ordered SnPbSTe0.5Se0.5 [Pm, no. 6], uniaxial strain ε = +2.4% along [100] by LDA (remark: without LO-TO splitting) → highest-frequency Γ mode without LO–TO splitting 253 cm-1
B2 PdMn by SCAN (remark: not the ground state) → net magnetic moment μ 2.27 μ_B/atom